Task: estimate the DFT (r2SCAN) result for tetragonal WSi2(110)/TiN(111) CSL heterointerface (Ti-terminated TiN) with interstitial B (solute coverage 1 atom per 0.71 nm², 4:9 coincidence cell, 0.2° rotation, TiN strained 1.2% and 0.4%) (remark: not checked against measurements; an idealized interface, with no sites tried inside the TiN).
Answer: interstitial segregation energy from bulk WSi2 at the lowest-energy segregation site (negative if exothermic) -2.59 eV

Q: What does RPBE//rev-vdW-DF2 give for the surface reaction *BH → *B + *H on the Mo(110) surface already carrying 23.2 boron atoms per nm² (surface cell area 1.12 nm²)?
A: The reaction barrier measured from the adsorbed reactant is 0.13 eV, the reverse reaction barrier with respect to separately adsorbed products is 0.55 eV and the transition-state energy relative to that on the clean surface, both referenced to the gas phase is -0.85 eV.

Task: estimate the RPBE on rescaled rev-vdW-DF2 geometries result for Si-terminated CoSi2(111) with subsurface interstitial H (weakest-bound of 5 H_ads per cell (10.1 nm⁻²) taken to its lowest-energy H_sub site ≤ 2.58 Å deep, the rest remaining H_ads) (remark: the same calculation in rev-vdW-DF2 missed its lab check on pure metals; the thin clean slab is slightly more stable with its upper planes slid).
Answer: E_rel with respect to H_ads 1.26 eV

Task: estimate the PBEsol + Boltzmann transport with a constant mean free path result for alpha-molybdenum digermanide (r2SCAN-relaxed structure, b < a < c) (remark: the same calculation in r2SCAN missed its lab check; a component's sign depends on the scattering that is assumed).
Answer: ordinary Hall coefficient R_0 at 295 K in a weak field parallel to a (negative for electron-like carriers) 21.8 ×10⁻¹⁰ m³/C, ordinary Hall effect (OHE) coefficient in a weak b-axis magnetic field at 295 K (negative for electrons) -40.8 ×10⁻¹⁰ m³/C, ordinary Hall coefficient R_0 in the low-field limit (T = 295 K, H ∥ c, negative for electrons) -0.798 ×10⁻¹⁰ m³/C and low-field ordinary Hall constant at 295 K, averaged over field directions (positive if hole-like) -6.60 ×10⁻¹⁰ m³/C

Q: What does r²SCAN+rVV10 with HSE06 band edges give for the point defect As_O in tetragonal tin(II) oxide (remark: this method missed its lab check)?
A: The highest stable charge state is 0.00 e and the q_min (lowest stable charge state) is -1 e.

Q: What does ωB97M-V//ωB97X-D3(BJ) give for the gas-phase ion-pair formation e⁻ + NH2Br → NHBr⁺ + H⁻ + e⁻ (remark: not checked against measurements; a ground state's spin is unsure)?
A: The thermodynamic threshold energy at 0 K is 13.36 eV.

Q: What does DFT (r2SCAN) give for Ag on Rh's site in Rh [Fm-3m] (remark: the same calculation in PBEsol missed its lab check)?
A: The Ω_rel is 3.1 Å^3, the dE_f/dε for biaxial strain in the (111) plane, tension positive is -80 meV/% and the formation energy change per unit tensile strain under [100] uniaxial stress is -21 meV/%.

Q: What does HSE06 on r²SCAN geometries give for an O atom (bonded to 1 In and 2 Zn; 3.06 Å from the defect) at an O vacancy (charge 0; the missing O was bonded to 3 In and 1 Ga; nearest metals In at 1.5 Å, In at 2.1 Å, Ga at 2.5 Å, In at 2.8 Å and Ga at 3.5 Å) in am-InGaZnO4 (remark: such values missed their lab check; a learned potential made the glass)?
A: The ¹⁷O quadrupole coupling constant (C_Q) is -3.08 MHz.

Q: What does transition-state theory on RPBE with r²SCAN+rVV10's prefactor give for a single Ru adatom on the W_0.75Ni_0.25 top layer of W(110) (remark: not checked against measurements; the added element's arrangement is assumed; the prefactor is assumed, and may be tenfold off)?
A: The atomic exchange rate per path, adatom with surface atom, at 25 °C is 2.7e-10 s⁻¹, the atomic exchange rate per path, adatom with surface atom, at 100 °C is 6.8e-06 s⁻¹, the atomic exchange rate per path, adatom with surface atom, at 250 °C is 0.72 s⁻¹ and the atomic exchange rate per path, adatom with surface atom, at 400 °C is 440 s⁻¹.

Q: What does HSE06 on r²SCAN geometries give for nitrogen on the oxygen sublattice at a threading screw dislocation with b = [0001] in ZnO (zinc monoxide) [P63mc] (b = [0001], line direction [0001], lowest-energy core found, one defect every 10.4 Å along the line) (remark: not checked against measurements)?
A: The lowest-formation-energy charge state in the dislocation core, E_F at midgap is 2 e, the most stable charge state in the bulk with the Fermi level at mid-gap is 0.00 e, the (+2/+1) transition level above the bulk valence band maximum for the defect at the dislocation core is 1.38 eV, the (+1/-1) transition level above the bulk valence band maximum for the defect at the dislocation core is 1.92 eV, the charge transition level ε(+1/0) in the bulk, relative to the VBM is 0.01 eV and the charge transition level ε(0/-1) in the bulk, relative to the VBM is 1.38 eV.

Task: estimate the RPBE result for a Si dangling bond (backed by two Si and one Ge, a centre of the Pb family) near the interface of SiO2/Si0.75Ge0.25(001) interface with the Si0.75Ge0.25 strained to Si (0.9 Å into the Si0.75Ge0.25 from interface 1, total charge 0, reaction: Si• + H2O → Si-OH + H) (remark: one path at one site in one model; the released atom ends up bonded, not free; not checked against measurements).
Answer: energy of the reaction-path starting point relative to the neutral dangling bond and H2O at infinite separation 0.28 eV and transition-state energy, E_TS, with the bare neutral dangling bond and H2O in the gas phase as the energy zero 1.25 eV

Task: estimate the ωB97M-V//ωB97X-D3(BJ) result for C2H5F → CH2FCH2 + H (gas phase) (parent molecule: fluoroethane) (remark: not checked against measurements).
Answer: dissociation energy at 0 K 4.35 eV

Q: What does scalar-relativistic r²SCAN give for an isolated neutral Ru–Re atom pair (lowest electronic state found, relative to the separated-atom limit) (remark: not checked against measurements)?
A: The interatomic potential at 0.8 Å is 652.4 eV, the interatomic potential at 0.9 Å is 382.2 eV and the interatomic potential at 1 Å is 226.6 eV.

Q: What does r²SCAN+rVV10 give for trisilylamine adsorbed on bare α-quartz SiO2(0001), closed by siloxane bridges (undissociated, 0.70 molecules/nm²)?
A: The sum of the net atomic Bader charges over the adsorbate is 0.03 e and the ΔE_vac on adsorption is 0.09 eV.

Task: estimate the scalar-relativistic MP2 result for an isolated neutral Li–Lu atom pair (lowest electronic state found, relative to the separated-atom limit) (remark: not checked against measurements).
Answer: interatomic potential at 1.5 Å 5.192 eV, interatomic potential at 1.6 Å 3.857 eV, interatomic potential at 1.8 Å 2.213 eV, interatomic potential at 2 Å 1.276 eV, interatomic potential at 2.2 Å 0.744 eV and interatomic potential at 2.4 Å 0.462 eV

Task: estimate the DFT (r2SCAN) result for InP (indium monophosphide) [F-43m] (compressed along the [110] axis, cell otherwise free to relax) (remark: on a k-mesh that may miss the band edges; past the first instability in r2SCAN).
Answer: calculated band gap at 14% compressive strain 0.00 eV, calculated band gap at 16% compressive strain 0.00 eV, calculated band gap at 18% compressive strain 0.00 eV, calculated band gap at 19% compressive strain 0.00 eV, calculated band gap at 20% compressive strain 0.00 eV and calculated band gap at 20.5% compressive strain 0.00 eV

Q: What does PBE0-D3(BJ)//ωB97X-D3(BJ) give for the gas-phase dissociative electron attachment e⁻ + GaH2(SiMe3) → GaH(SiMe3)⁻ + H (remark: not checked against measurements)?
A: The thermodynamic threshold energy at 0 K is 1.99 eV.

Task: estimate the HSE06 on r²SCAN+rVV10 geometries result for Ce-doped monoclinic HfO2 (P21/c) with 6.25% of cation sites substituted (on a (001) polar-phase template at +2% epitaxial strain, in its own energetically favored orientation, one Hf30Ce2O64 quasirandom configuration) (remark: not checked against measurements).
Answer: energy relative to the polar orthorhombic Pca2_1 film -83.2 meV per formula unit

Task: estimate the a collision-limit estimate on ωB97M-V//PBE0-D3(BJ) with Lindemann falloff result for the gas-phase reaction CH2CO → CH2 + CO (remark: not checked against measurements; the products need a change of spin).
Answer: log10 of the upper-bound rate coefficient in s⁻¹ (300 °C, 100 Pa N2 buffer gas) -17.1

Task: estimate the r²SCAN+rVV10//rev-vdW-DF2 result for the reaction C2H2* → CHC* + H* on Ru(10-11) (remark: the same calculation in rev-vdW-DF2 missed its lab check).
Answer: reaction barrier measured from the adsorbed reactant 0.57 eV and apparent activation barrier, referenced to the gas-phase reactant -3.14 eV

Q: What does r²SCAN+rVV10 give for an unsupported (-101) nanosheet comprising 8 cationic layers of m-HfO2 (P21/c) (2 H2O(ads) per side per cell, cell area 35 Å²) (remark: not checked against measurements; sensitive to the arrangement of H)?
A: The size of the vacuum-level shift from one face to the other is 0.00 eV and the ionisation energy change ΔIE from the bare film (bulk band-edge reference, two-face average) is -0.49 eV.

Q: What does optB88-vdW//rev-vdW-DF2 give for OH on Ni-terminated delta-Ni2Si(100), cell setting b < a < c (surface cell area 1.05 nm²) (remark: not checked against measurements; the surface itself rearranges; at best metastable in rev-vdW-DF2)?
A: The average formation energy per adsorbate at a coverage of 12.4 nm⁻², relative to gas-phase H2O and H2 is -0.41 eV.

Task: estimate the PBEsol ΔSCF on r²SCAN geometries result for the point defect V_Si in beta-trisilicon tetranitride (charge -4, atom: Si with 4 N at 1.58 to 1.81 Å, part of the defect) (remark: such values missed their lab check; the frozen core may make Si's shifts 10 to 20% too large).
Answer: Si 2p binding energy shift with respect to the pristine bulk -2.80 eV

Q: What does B3LYP-D4/C-PCM give for the intermediate in the aqueous oxidation of the Ge-H bond of Ge(SiH3)2F-H (a cluster model of SiGe) by peracetic acid (3 further explicit waters, etchant at 1 mol/L, multistep oxidation; at this point: adduct)?
A: The Ge–H(leaving group) distance is 1.539 angstrom, the new-bond length d(Ge–O) is 2.448 angstrom and the entering group–reaction centre–leaving group bond angle is 81 °.

Q: What does B3LYP-D4/C-PCM with 12 explicit outer waters give for [TeCl(OH)3(H2O)2]⁰(aq) (octahedral, S = 0)?
A: The mean bond length ⟨Te–Cl⟩ is 3.052 angstrom, the mean tellurium–oxygen distance for coordinated OH⁻ is 1.969 angstrom, the average Te–OH₂ bond length is 2.700 angstrom, the number of H-bonds donated by the solute to the outer waters is 7 and the number of H-bonds accepted from outer-shell waters is 7.

Task: estimate the ωB97M-V/C-PCM//B3LYP-D4 result for the aqueous cleavage of the Si-O bond of Si(OH)3-OSi(OH)3 (a cluster model of SiO2) by F⁻ with NH4⁺ (3 further explicit waters, etchant at 1 mol/L, its parts already together, associative path) (remark: this method missed its lab check).
Answer: ΔG of the reactant complex vs. separated reactants (25 °C) -3.6 kJ mol⁻¹, Gibbs free energy of the first transition state (Si-F bond formation) relative to the separated reactants at 25 °C 32.6 kJ mol⁻¹, G(adduct intermediate) − G(separated reactants) at 25 °C 5.4 kJ mol⁻¹, Gibbs free energy of TS2 (Si–O bond cleavage) relative to the separated reactants at 25 °C 46.3 kJ mol⁻¹ and Gibbs free energy change from the separated reactants to the product complex at 25 °C 19.0 kJ mol⁻¹

Task: estimate the scalar-relativistic LDA result for an isolated neutral Be–Pt atom pair (collision: head-on, energy: CM frame, electronic state: lowest found) (remark: not checked against measurements; lacks spin-orbit coupling, which matters here).
Answer: distance of closest approach at 1 eV 1.361 angstrom, distance of closest approach at 3 eV 1.310 angstrom, distance of closest approach at 10 eV 1.190 angstrom, distance of closest approach at 30 eV 1.019 angstrom and distance of closest approach at 100 eV 0.793 angstrom

Task: estimate the ωB97X-D3(BJ) result for the activated complex through which Co(CH2CHCH2)(CO)3 and Al(CH3)2Cl exchange ligands in the gas phase to form CoCl(CO)3 and Al(CH2CHCH2)(CH3)2 (step 1 of the 2-step singlet mechanism).
Answer: d(Al–C) for the bond formed by the reaction 2.47 angstrom and Mayer bond order for the aluminum–carbon bond established in the course of the reaction 0.51

Task: estimate the r²SCAN+rVV10 on rescaled r²SCAN geometries result for the point defect Cl_i in CoAl (cobalt monoaluminide) [Pm-3m] (HCl/H2 atmosphere at 1 bar per gas, in the absence of compound formation) (remark: not checked against measurements; run without spin, though r2SCAN would give the crystal moments; the small cell strains the interstitial, raising its energy).
Answer: log10 of the equilibrium concentration of dissolved Cl in atoms per host atom at 100 °C -120.4, log10 of the equilibrium concentration of dissolved Cl in atoms per host atom at 400 °C -68.9 and log10 of the equilibrium concentration of dissolved Cl in atoms per host atom at 800 °C -44.9

Task: estimate the DFT (LDA) result for w-Al0.75Sc0.25N:Y with Y at 16.7% of cation sites ((0001) epitaxial film, +1% biaxial strain, alloy modeled by one Al28Sc12Y8N48 SQS, polarization reversal of 48 formula units along the lowest path found without constraints) (remark: not checked against measurements).
Answer: ferroelectric switching energy barrier 39.6 meV per formula unit

Task: estimate the r²SCAN-D4//ωB97X-D3(BJ) result for the gas-phase dissociative electron attachment e⁻ + MoOCl(NEtMe) → MoO(NEtMe)⁻ + Cl (remark: not checked against measurements; a ground state's spin is unsure).
Answer: thermodynamic threshold energy at 0 K 3.87 eV

Q: What does transition-state theory on RPBE//r²SCAN+rVV10 give for the etch step (*Si)SnF3 + HF(g) → *SiH + SnF4(g) (HF breaking the last Sn-Si back bond; once the site has reacted with 2 F2; Sn in place of the reacting Si atom) on F-terminated Si(100)-(2×1) (one F per dimer atom) (1.18 nm² surface cell) (remark: r2SCAN+rVV10 missed its lab check on barriers)?
A: The log10(r/s⁻¹) for barrier crossing per vacant site from the gas at 1 Torr and 25 °C is -26.0, the log10(r/s⁻¹) for barrier crossing per vacant site from the gas at 1 Torr and 250 °C is -13.7 and the log10(r/s⁻¹) for barrier crossing per vacant site from the gas at 1 Torr and 600 °C is -7.1.